[rev-vdW-DF2 on r2SCAN+rVV10 geometries] densified amorphous SiO2, reaction Si-O + HCl → Si-Cl + H-O of one molecule with one Si-O bond, at one 1.65 Å bond picked for a low transition state, with the attacked Si bonded to 4 O, and the leaving O to 2 Si at an angle of 116° to the bond (remark: the same calculation in r2SCAN+rVV10 missed its lab check on reaction energies; the glass is a bond-switching model): energy change on reaction, starting from the free gas and the gas-free glass (negative when favoured) = 0.65 eV
[rev-vdW-DF2] splitting of HfH(NH)Cl* into HfHCl* + NH* on the mixed hafnium/nitrogen-terminated HfN(100) surface (remark: this method puts whole depositions too far uphill): surface reaction energy ΔE, each adsorbate in its own cell = 1.87 eV
[r2SCAN+rVV10//rev-vdW-DF2] elementary step SiF2N(CH3)2* + * → SiFN(CH3)2* + F* on Mo5Si3(110) with Si termination (remark: not checked against measurements): surface reaction energy ΔE, each adsorbate in its own cell = 0.55 eV
[r2SCAN+rVV10//rev-vdW-DF2] decomposition of adsorbed CH3O to adsorbed CH3 and adsorbed O on silicon-terminated HfSi(210) (indexed with b < c < a) (remark: not checked against measurements): surface reaction energy ΔE, each adsorbate in its own cell = -1.04 eV
[rev-vdW-DF2] reaction Ni(iPr-amd)* → Ni(CH3CH(CH2)NC(CH3)NCH(CH3)CH3)* + H* on Ni/Si-terminated NiSi(010) (axes b < a < c), iPr-amd: N,N'-diisopropylacetamidinate (remark: this method puts whole depositions too far uphill): surface reaction energy ΔE, each adsorbate in its own cell = -0.55 eV
[r2SCAN+rVV10] Ge(111) with one H on each top Ge atom, etch step (*Ge)GeI3 → *GeI + GeI2(g) (GeI2 leaving; once the site has reacted with 2 HI), periodic surface cell, 1.25 nm² in area (remark: not checked against measurements): reaction energy to the adsorbed products, before desorption = 0.26 eV
[optB88-vdW//rev-vdW-DF2] splitting of CH2OH* into CH2* + OH* on the mixed aluminum/ruthenium-terminated RuAl(110) surface (remark: not checked against measurements): surface reaction energy ΔE, each adsorbate in its own cell = -1.12 eV
[RPBE//rev-vdW-DF2] Cl transfer to the surface (Al(CH3)2Cl* → Al(CH3)2* + Cl*) on the Al-terminated Al3Ta(110) slab with a preadsorbed C layer of 8.6 atoms nm⁻², slab area 1.4 × 10⁻¹⁴ cm² per cell (remark: this method puts whole depositions too far uphill; the surface itself rearranges; an adsorbed state may be short-lived; it may split as it lands; the layer rearranges into a higher form than its reference, and a lower one may exist; the layer rearranges into a lower form than its reference; the layer has a lower arrangement that the search missed; may include a further rebuilding of the surface): surface reaction energy ΔE, each adsorbate in its own cell = -0.45 eV
[PBE0-D3(BJ) on r2SCAN+rVV10 geometries] porous methylated silica glass (SiCOH) containing two CH3 groups per three Si (modeled by Si27C18O45H54), reaction Si-O + CH3OH → Si-OCH3 + H-O of one molecule with one Si-O bond, scissile bond of 1.64 Å chosen to give a low-energy transition structure, attacked Si center bearing 3 O and 1 C, departing O 2-fold coordinated by Si with a bond angle of 128° (remark: the same calculation in r2SCAN+rVV10 missed its lab check on reaction energies; the glass is a bond-switching model): energy change on reaction, starting from the free gas and the gas-free glass (negative when favoured) = -0.33 eV
[rev-vdW-DF2 on r2SCAN+rVV10 geometries] a-SiCN:H (21 at.% H, Si46N32C26H28), reaction Si-N + HCl → Si-Cl + H-N of one molecule with one Si-N bond, at one 1.71 Å bond picked for a low transition state and as typical, with the attacked Si bonded to 1 H and 3 N, and the leaving N to 1 H and 2 Si at angles of 92° and 131° to the bond (remark: the same calculation in r2SCAN+rVV10 missed its lab check on reaction energies; the glass is a bond-switching model; this glass's gap and easiest reactions may be those of defects; the attacked bond doesn't fully break): energy change on reaction, starting from the free gas and the gas-free glass (negative when favoured) = -1.15 eV
[optB88-vdW//rev-vdW-DF2] surface reaction Al(CH3)2ClI* + ZrI3* → Zr(CH3)I3* + Al(CH3)ClI* on an Al-terminated (110) slab of D0_23 ZrAl3 (remark: this method puts whole depositions too far uphill): surface reaction energy ΔE, each adsorbate in its own cell = -0.60 eV
[RPBE//rev-vdW-DF2] surface step Si2H6* + I* → SiH3SiH2* + HI* on an Mo(321) slab carrying 5.4 preadsorbed I atoms per nm², slab area 1.11 × 10⁻¹⁴ cm² per cell (remark: not checked against measurements; the layer rearranges into a higher form than its reference, and a lower one may exist; an adsorbed state may be short-lived; it may split as it lands; an adsorbate has partly split): surface reaction energy ΔE, each adsorbate in its own cell = -0.14 eV